First-principles data

a-HfO2 (6.7 OH/nm²), reaction O-H* + Hf(MeCp)2Me(OMe) → O-Hf(MeCp)2Me* + MeOH (Hf(MeCp)2Me(OMe) = methoxo(methyl)bis(methylcyclopentadienyl)hafnium) at a full inhibitor layer of ethanol (bound by EtOH + OH* → C2H5O* + H2O; 5.9 per nm²), 1.19 nm² supercell, gas pressure 10 Pa / transition-state theory on r²SCAN+rVV10 (remark: not checked against measurements; a surface atom is drawn up, over an unknown barrier; an unconfirmed saddle; one patch of a glass that a learned potential made; the separated products may be too high; with estimated vibrations) / log10 of the net turnover frequency in s⁻¹ at 150 °C, neglecting competing reactions -29.7 / log10 of the net turnover frequency in s⁻¹ at 250 °C, neglecting competing reactions -24.8 / log10 of the net turnover frequency in s⁻¹ at 350 °C, neglecting competing reactions -21.4
Si(100)-(2×1), with one H on each dimer atom, carrying the product of Si-H* + MoO2Cl2 → Si-MoO2Cl* + HCl (with one of its O inserted into a bond of the surface), reaction MoOCl(μ-O)* + H2 → MoHCl(OH)(μ-O)*, 1.18 nm² cell, gas at 10 Pa / transition-state theory on HSE06-D3(BJ)//r²SCAN+rVV10 (remark: not checked against measurements; a barrierless path may exist; a spin crossing wasn't calculated; a structure isn't fully relaxed; its electronic state is in doubt; the path runs on past a lower product; the path was followed in a higher electronic state; the precursor's own reaction is doubtful; the product can fall back, so it assumes a further step that takes 1 s) / log10 of the net turnover frequency in s⁻¹ at 150 °C, neglecting competing reactions -7.5 / log10 of the net turnover frequency in s⁻¹ at 250 °C, neglecting competing reactions -7.2 / log10 of the net turnover frequency in s⁻¹ at 350 °C, neglecting competing reactions -7.6 / log10 of the net turnover frequency in s⁻¹ at 450 °C, neglecting competing reactions -7.9
amorphous Al2O3 with 7.2 OH per nm², reaction [C6H5N]H* + ZnEt2 → [C6H5N]ZnEt* + C2H6 (ZnEt2 = diethylzinc) at a full inhibitor layer of aniline (bound by aniline + OH* → C6H6N* + H2O; 4.5 per nm²), less one molecule per cell,, 1.11 nm² cell, gas at 10 Pa / transition-state theory on ωB97M-V//r²SCAN+rVV10 (remark: not checked against measurements; an unconfirmed saddle; crowded by its periodic images; one patch of a glass that a learned potential made; the slab has a lower form; with estimated vibrations) / log10(k/s⁻¹) from the adsorbed state at 250 °C -2.7
clean Ru(0001) surface, reaction Hf(NMe2)4 → Hf(NMe2)3* + NMe2* (Hf(NMe2)4 = tetrakis(dimethylamido)hafnium) at a full inhibitor layer of 1-hexene (bound by BuCHCH2 → C6H11* + ½ H2; 4.4 per nm²), less one molecule per cell,, 1.57 nm² periodic slab model / rev-vdW-DF2//r²SCAN+rVV10 (remark: not checked against measurements; a structure isn't fully relaxed; from a constrained structure, not a true saddle; the inhibitors move aside, over an unknown barrier) / transition-state energy relative to the separated reactants 1.93 eV / activation barrier from the adsorbed state 2.80 eV / ΔETS, inhibited minus uninhibited surface, each at its best site 4.49 eV
clean Mo(110) surface, reaction Mo(cht)(CO)3 → Mo(cht)(CO)2* + CO* (Mo(cht)(CO)3 = tricarbonyl(cycloheptatriene)molybdenum) at a full inhibitor layer of aniline (bound by aniline → C6H6N* + ½ H2; 2.6 per nm²), 1.54 nm² supercell, gas pressure 10 Pa / transition-state theory on rev-vdW-DF2//r²SCAN+rVV10 (remark: not checked against measurements; from a constrained structure, not a true saddle; its electronic state is in doubt; the top is only an upper limit; the top may be a constrained point on the way into the layer; with estimated vibrations) / log10 of the net turnover frequency in s⁻¹ at 150 °C, neglecting competing reactions -28.4 / log10 of the net turnover frequency in s⁻¹ at 250 °C, neglecting competing reactions -23.9 / log10 of the net turnover frequency in s⁻¹ at 350 °C, neglecting competing reactions -20.7
wurtzite CoO(0001) with 5.7 bridging OH per nm² (a model of cobalt's native oxide), reaction [C4H9S]* + MoCl5 → Cl* + [C4H9S]MoCl4 at a full inhibitor layer of butanethiol (bound by BuSH + OH* → C4H9S* + H2O; 5.7 per nm²), 1.40 nm² cell, gas at 10 Pa / transition-state theory on HSE06-D3(BJ)//r²SCAN+rVV10 (remark: not checked against measurements; from a constrained structure, not a true saddle; its electronic state is in doubt; the top may be a constrained point on the way into the layer; with estimated vibrations) / log10(k/s⁻¹) from the adsorbed state at 400 °C -4.5 / log10 of the reactive sticking coefficient at 400 °C -19.8
clean TiN(100), RuO4 adsorbed on a full inhibitor layer of octylphosphonic acid (bound by OctPO3H2 → PC8H18O3* + ½ H2; 5.0 per nm²), 1.78 nm² supercell, gas pressure 10 Pa / transition-state theory on optB88-vdW//r²SCAN+rVV10 (remark: not checked against measurements; its electronic state is in doubt; with estimated vibrations) / log10 θ_mol,eq (fractional, non-reactive) at 250 °C 0.0
H-capped germanium (100)-(2×1) surface, one H on each atom of the dimers, reaction Ge-H* + Ru(EtCp)2 → Ge-Ru(EtCp)* + EtCpH (Ru(EtCp)2 = bis(ethylcyclopentadienyl)ruthenium), 1.28 nm² supercell, gas pressure 10 Pa / transition-state theory on optB88-vdW//r²SCAN+rVV10 (remark: r2SCAN+rVV10 missed its lab check on sticking probabilities; a lower path may exist; with estimated vibrations) / log10 of the net turnover frequency in s⁻¹ at 150 °C, neglecting competing reactions -14.7 / log10 of the net turnover frequency in s⁻¹ at 250 °C, neglecting competing reactions -11.0 / log10 of the net turnover frequency in s⁻¹ at 350 °C, neglecting competing reactions -8.5 / log10 of the net turnover frequency in s⁻¹ at 450 °C, neglecting competing reactions -6.7
amorphous Si3N4 with surface densities of 4.3 NH2 and 4.3 NH per nm², reaction [C9H21NO3Si]H* + HfCl4 → [C9H21NO3Si]HfCl3* + HCl at a full inhibitor layer of (3-aminopropyl)triethoxysilane (bound by APTES → SiC9H22NO3* + H*; 1.7 per nm²), 1.16 nm² supercell, gas pressure 10 Pa / transition-state theory on ωB97M-V//r²SCAN+rVV10 (remark: not checked against measurements; from a constrained structure, not a true saddle; its edge-sharing tetrahedra may be unusually reactive; one patch of a glass that a learned potential made; the products lie above the transition state; the reference layer relaxed to a lower form; the slab has a lower form; with estimated vibrations) / log10(k/s⁻¹) from the adsorbed state at 250 °C -4.7
amorphous SiO2 with 4.1 OH per nm², reaction O-[C3H9Si]* + Mn(iPr-amd)2 → O-Mn(iPr-amd)* + [C3H9Si]iPr-amd (Mn(iPr-amd)2 = bis(N,N'-diisopropylacetamidinato)manganese) at a full inhibitor layer of (dimethylamino)trimethylsilane (bound by SiMe3(NMe2) + H* → SiC3H9* + C2H7N; 2.8 per nm²), 1.45 nm² cell / ωB97M-V//r²SCAN+rVV10 (remark: not checked against measurements; one patch of a glass that a learned potential made; the slab has a lower form) / reaction energy from the separated reactants to the adsorbed products 0.67 eV / reaction energy from the separated reactants to the separated products 0.56 eV
bare W(110), reaction Hf(OiPr)4 → Hf(OiPr)3* + OiPr* (Hf(OiPr)4 = tetraisopropoxohafnium) at a full inhibitor layer of butanethiol (bound by BuSH → C4H9S* + ½ H2; 6.1 per nm²), 1.48 nm² cell, gas at 10 Pa / transition-state theory on r²SCAN+rVV10 (remark: not checked against measurements; a structure isn't fully relaxed; from a constrained structure, not a true saddle; the final products' energy is unknown; with estimated vibrations) / log10 of the net turnover frequency in s⁻¹ at 150 °C, neglecting competing reactions -105.2 / log10 of the net turnover frequency in s⁻¹ at 250 °C, neglecting competing reactions -86.2 / log10 of the net turnover frequency in s⁻¹ at 350 °C, neglecting competing reactions -73.3
clean NiAl(110), tetrakis(dimethylamido)hafnium adsorbed on a full inhibitor layer of butanethiol (bound by BuSH → C4H9S* + ½ H2; 6.5 per nm²), less one molecule per cell,, 0.92 nm² periodic slab model / rev-vdW-DF2//r²SCAN+rVV10 (remark: not checked against measurements; the reference layer relaxed to a lower form) / molecular adsorption energy (negative if bound) -0.74 eV
OH/H-terminated Si0.5Ge0.5(100) (Si-OH and Ge-H on every dimer, alternating from side to side along the row), Mo(CO)6 adsorbed, 1.22 nm² supercell, gas pressure 10 Pa / transition-state theory on rev-vdW-DF2//r²SCAN+rVV10 (remark: not checked against measurements; one random arrangement of the alloy) / log10 θ_mol,eq (fractional, non-reactive) at 250 °C -9.1
amorphous WO3 with 4.1 OH per nm² (a model of tungsten's native oxide), reaction O-H* + MoCl5 → O-MoCl4* + HCl at a full inhibitor layer of ethanol (bound by EtOH + OH* → C2H5O* + H2O; 3.4 per nm²), less one molecule per cell,, 1.46 nm² cell, gas at 10 Pa / transition-state theory on HSE06-D3(BJ)//r²SCAN+rVV10 (remark: not checked against measurements; a lower path may exist; from a constrained structure, not a true saddle; one patch of a glass that a learned potential made; the products lie above the transition state; with estimated vibrations) / log10(k/s⁻¹) from the adsorbed state at 400 °C 4.1
bare W-terminated (0001) surface of WC, reaction Hf(NMe2)4 → Hf(NMe2)3* + NMe2* (Hf(NMe2)4 = tetrakis(dimethylamido)hafnium) at a full inhibitor layer of aniline (bound by aniline → C6H6N* + ½ H2; 3.4 per nm²), 0.88 nm² supercell, gas pressure 10 Pa / transition-state theory on r²SCAN+rVV10 (remark: not checked against measurements; crowded by its periodic images; from a constrained structure, not a true saddle; the final products' energy is unknown; the layer has a lower form; with estimated vibrations) / log10 of the net turnover frequency in s⁻¹ at 150 °C, neglecting competing reactions -73.8 / log10 of the net turnover frequency in s⁻¹ at 250 °C, neglecting competing reactions -61.0 / log10 of the net turnover frequency in s⁻¹ at 350 °C, neglecting competing reactions -52.3
clean Rh(111) surface, reaction Ru(tmm)(CO)3 → C7H5O3Ru* + H* (by C-H scission; Ru(tmm)(CO)3 = tricarbonyl(trimethylenemethane)ruthenium), 0.99 nm² supercell, gas pressure 10 Pa / transition-state theory on r²SCAN+rVV10 (remark: this method missed its lab check on sticking probabilities; other bonds change too; r2SCAN+rVV10's magnetism here may be an artefact) / log10 of the backward rate constant (s⁻¹) at 250 °C 6.5 / log10 of the reactive sticking coefficient at 250 °C 0.0
clean Mo(110) vs. methylated amorphous SiO2 as a proxy for SiOCH, with Si-CH3 and OH densities of 2.8 and 1.4 nm⁻², initial uptake of Mo(CO)6 with no inhibitor, p_precursor = 10 Pa / transition-state theory on optB88-vdW//r²SCAN+rVV10 (no better than guessing on published processes) (remark: r2SCAN+rVV10 missed its lab check on sticking probabilities; first steps on ideal surfaces, not a film's selectivity; one patch of a glass that a learned potential made; the slab may have a lower form; this approach missed its lab check on selectivity; uptake on Mo(110) may be too high) / orders of magnitude by which uptake on Mo(110) is faster than on SiOCH at 150 °C 11.0 / orders of magnitude by which uptake on Mo(110) is faster than on SiOCH at 250 °C 9.6 / orders of magnitude by which uptake on Mo(110) is faster than on SiOCH at 350 °C 8.6
GaN(0001) with 0.75 ML OH + 0.25 ML H2O on the surface Ga atoms, reaction O-H* + MoF6 → O-MoF5* + HF, 1.05 nm² periodic slab model / optB88-vdW//r²SCAN+rVV10 (remark: r2SCAN+rVV10 missed its lab check on barriers; a higher saddle may lie on the way; the polar slab has an unscreened field; the slab has a lower form) / transition-state energy relative to the separated reactants -0.96 eV
clean Cu(111) surface, reaction Mo(NtBu)2(NMe2)2 → C12H29MoN4* + H* (by C-H scission; Mo(NtBu)2(NMe2)2 = bis(tert-butylimido)bis(dimethylamido)molybdenum), 1.48 nm² supercell, gas pressure 10 Pa / transition-state theory on r²SCAN+rVV10 (remark: this method missed its lab check on sticking probabilities) / log10(k/s⁻¹) from the adsorbed state at 250 °C 4.4 / log10 of the backward rate constant (s⁻¹) at 250 °C 8.2 / log10 of the reactive sticking coefficient at 250 °C -0.2
bare C54-TiSi2(001), reaction HfCp(OMe)3 → Hf(OMe)3* + C5H5* (HfCp(OMe)3 = (cyclopentadienyl)trimethoxohafnium), 1.57 nm² cell / RPBE//r²SCAN+rVV10 (remark: not checked against measurements; other bonds change too; the slab has a lower form) / reaction energy from the separated reactants to the adsorbed products -0.72 eV
MoOF4-reacted amorphous MoO3 (4.1 OH/nm², molybdenum native-oxide model), i.e. after O-H* + MoOF4 → O-MoOF3* + HF, reaction MoOF3* + H2 → MoHOF2* + HF, 1.46 nm² periodic slab model / HSE06-D3(BJ)//r²SCAN+rVV10 (remark: not checked against measurements; one patch of a glass that a learned potential made; the precursor's own reaction is doubtful) / reaction energy from the separated reactants to the separated products 0.76 eV
hydroxylated hexagonal La2O3(0001), with 10.0 OH per nm², reaction MoCl5 → MoCl4* + Cl* at a full inhibitor layer of aniline (bound by aniline + OH* → C6H6N* + H2O; 3.3 per nm²), less one molecule per cell,, 1.20 nm² cell, gas at 10 Pa / transition-state theory on rev-vdW-DF2//r²SCAN+rVV10 (remark: not checked against measurements; a product has no bond to the surface, and might desorb; a surface atom is drawn up, over an unknown barrier; from a constrained structure, not a true saddle; other bonds change too; the adsorbed precursor is ionized, so this holds only at about one per cell; the slab has a lower form; the surface has many forms, and lower ones may exist; with estimated vibrations) / log10 of the net turnover frequency in s⁻¹ at 250 °C, neglecting competing reactions 4.1 / log10 of the net turnover frequency in s⁻¹ at 400 °C, neglecting competing reactions 4.1 / log10 of the net turnover frequency in s⁻¹ at 550 °C, neglecting competing reactions 4.0
clean Pt(111) surface, reaction Ru(tmm)(CO)3 → Ru(tmm)(CO)2* + CO* (Ru(tmm)(CO)3 = tricarbonyl(trimethylenemethane)ruthenium) at a full inhibitor layer of pyridine (bound by pyridine → C5H4N* + ½ H2; 4.2 per nm²), 1.67 nm² periodic slab model / r²SCAN+rVV10 (remark: an unconfirmed saddle) / Bader atomic charge of the Pt atom taking part in the reaction, at the transition state 0.09 e / Bader atomic charge of the Ru atom taking part in the reaction, at the transition state 0.87 e / Bader atomic charge of the C atom taking part in the reaction, at the transition state 1.13 e